| Compound | Symmetry | System | Theory | Remark | Result | lab value |
|---|---|---|---|---|---|---|
| Rb2TeBr4I2(101) | I4/m | thickness t = 19.1 Å | r2SCAN+rVV10 | - | ionisation energy 6.02 eV | - |
| RuRhPt2Al4 | P4mm | neutral Pt vacancy (next to 8 Al, 5 Pt and 1 Ru), 32-atom cell, from the pure elements | TM | doubtful: it includes the strain energy of another functional's geometry | defect formation enthalpy ΔHf 2.06 eV | - |
| Sn2InPd2RhY3(110) | Amm2 | thickness t = 7.1 Å | vdW-DF3-opt2 | - | mean density of states in a window of roughly ±0.2 eV centred on EF 0.555 states/eV per atom | - |
| Sn6Co4Ca(001) | I-42m | thickness t = 9.3 Å | PBEsol+DMFT | - | largest long-lived d-shell local moment in the paramagnetic state 0.366 μB; max. d-shell μ_inst 1.432 μB; ratio of the quasiparticle effective mass to the band mass 1.471 | - |
| Sc2Fe2CSn2 | C2/m | - | r²SCAN | - | calculated VBM–CBM gap 0.00 eV | - |
| Sn2CdPb3S6 | P-1 | Sb substituting for Pb (site 1 of 2), 1/9 substitution | GGA-PBEsol | - | lattice parameter along the a axis 4.113 Å; lattice parameter b 8.208 Å; unit-cell parameter c 9.142 Å; average distance from the dopant site to its 6 nearest neighbors 2.800 Å; atomic volume change ΔΩ/Ω0 0.037 % | - |
| VMo2WTe8 | P3m1 | neutral Te vacancy (site 4 of 8), 36 atoms/cell | BEEF-vdW | - | net spin magnetisation per cell 4.936 μB; maximum local spin moment 0.977 μB | - |
| Mo3W2V3(010) | Immm | thickness t = 4.4 Å | GGA-PBEsol | - | mean density of states in a window of roughly ±0.2 eV centred on EF 1.215 states/eV per atom | - |
| CaMg2Pd9 | P4/mmm | - | vdW-DF-cx | - | mean density of states in a window of roughly ±0.4 eV centred on EF 0.816 states/eV per atom | - |
| MnIn2ZnO6 | R3 | - | r2SCAN+rVV10 | - | maximum local spin moment 2.665 μB | - |
| ordered Mg0.2Hg0.8Se | I-4m2 | - | PET-MAD-S 1.6+D3(BJ) (machine-learned potential) | - | stiffness matrix element C44 19.83 GPa; Poisson's ratio from the Hill-averaged bulk and shear moduli 0.380; speed of sound (longitudinal, polycrystalline) 3.034 km s⁻¹; polycrystalline shear wave velocity 1.337 km s⁻¹; θD from elastic constants 146.9 K | - |
| ordered Ga0.625Al0.375As | R3m | Be substituting for Al (site 2 of 3), 1/9 substitution | r²SCAN | - | lattice parameter along the a axis 3.999 Å; unit-cell parameter c 78.12 Å; average distance from the dopant site to its 4 nearest neighbors 2.292 Å; atomic volume change ΔΩ/Ω0 -1.150 % | - |
| FeMnTa2(110) | P4/mmm | thickness t = 4.3 Å | PBEsol+DMFT | - | largest long-lived d-shell local moment in the paramagnetic state 0.815 μB; max. d-shell μ_inst 2.139 μB; ratio of the quasiparticle effective mass to the band mass 1.492 | - |
| Sn4CuCo(11-20) | R-3m | thickness t = 8.8 Å | SOGGA | doubtful: it includes the strain energy of another functional's geometry | surface energy 0.86 J m-2 | - |
| Ir3CoFe2Ti6 | I4mm | - | r2SCAN+rVV10 | doubtful: it includes the strain energy of another functional's geometry | ΔH_mix relative to Ti3FeIr2 (P4/mmm) and Ti3FeCo2 (P4/mmm) -49.60 meV per atom | - |
| Bi4Sc4TeSe3 | I4mm | - | HSE12s | doubtful: it includes the strain energy of another functional's geometry | ΔH_mix relative to ScBiTe (P4/nmm) and ScBiSe (P4/nmm) 14.74 meV per atom | - |
| melilite-type CoBa2Si2O7 | - | Sr substituting for Ba, dopant: Sr, 25% | PBEsol+DMFT | - | largest long-lived d-shell local moment in the paramagnetic state 2.882 μB; max. d-shell μ_inst 2.903 μB | - |
| Ni6FeGe | P4/mmm | neutral Ge vacancy, 32 atoms/cell | r2SCAN+rVV10 | - | mean density of states in a window of roughly ±0.4 eV centred on EF 0.583 states/eV per atom; spin polarization P close to the Fermi level -46.93 %; net spin magnetisation per cell 26.23 μB; maximum local spin moment 3.227 μB | - |
| MnLaGe | P4/nmm | neutral Ge vacancy, 24 atoms/cell | HSEsol | - | net spin magnetisation per cell 28.59 μB; maximum local spin moment 3.957 μB | - |
| CuAgBa2 | R3m | neutral Ba vacancy (site 1 of 2), 28-atom cell, μi = μi(pure element) | GGA-PBEsol | - | defect formation enthalpy ΔHf 1.93 eV | - |
| AlMoV2 | P42/mmc | - | PET-OMat-S (machine-learned potential) | - | Voigt–Reuss–Hill shear modulus 59.31 GPa; E_VRH 159.3 GPa; stiffness matrix element C11 244.5 GPa; stiffness matrix element C12 124.7 GPa; stiffness matrix element C13 129.7 GPa; stiffness matrix element C33 264.3 GPa | - |
| Rb2TeO2F4 | I4/m | - | SevenNet-l3i5 (machine-learned potential) | - | average volume per atom 20.8 Å^3/atom | - |
| Te2As2Se | R-3m | two-dimensional (2D) nanosheet, 3 layers thick | HSE06+D3 | - | calculated VBM–CBM gap 0.94 eV | bulk Te2As2Se (amorphous): optical gap = 1.2 eV (absorption gap extrapolated to 0 K) |
| CuPtCoTi | Pmmm | Au substituting for Pt, 1/8 substitution | r2SCAN+SOC | - | mean density of states in a window of roughly ±0.4 eV centred on EF 0.535 states/eV per atom | - |
| AlPt2Ba2(10-10) | R-3m | thickness t = 7.5 Å | HSE | - | mean density of states in a window of roughly ±0.2 eV centred on EF 0.516 states/eV per atom | - |
| PtFe3 | I4/mmm | - | GGA-PBEsol | - | lowest zone-center optical phonon frequency (negative if imaginary) 86.86 cm-1 | - |
| Hf5CN4 | C2/m | - | MGGAC | - | mean density of states in a window of roughly ±0.2 eV centred on EF 0.262 states/eV per atom | - |
| Al6CuNiPt2 | P3m1 | - | EAM (force field) | - | average volume per atom 15.8 Å^3/atom | - |
| Fe2MnSi | Fm-3m | Li substituting for Si, 1/8 substitution | GGA-PBEsol | - | ΔE_sub 2.55 eV | - |
| IrBa2O4 | I4/mmm | Sc substituting for Ir, 1/5 substitution | MS-B86bl | - | mean density of states in a window of roughly ±0.4 eV centred on EF 0.399 states/eV per atom | - |
| AlW2 | - | film with its surfaces parallel to the (11-20) planes, thickness ≈ 13 Å, indexed as {110} in the underlying cubic cell, Pt substituted for the outermost Al | WC | - | work function 5.19 eV | - |
| SnPd2Ca | P63/mmc | - | SevenNet-0 (machine-learned potential) | - | average volume per atom 21.1 Å^3/atom | - |